## rhombohedral cadmium tin fluoride (CdSnF6) (space group R-3)
PBE results
calculated energy band gap: 3.82 eV

## rhombohedral Fe2CoNi intermetallic (space group R3m)
EAM (force field) results
remark: without LO-TO splitting
maximum zone-center phonon frequency (no LO-TO splitting): 293 cm^-1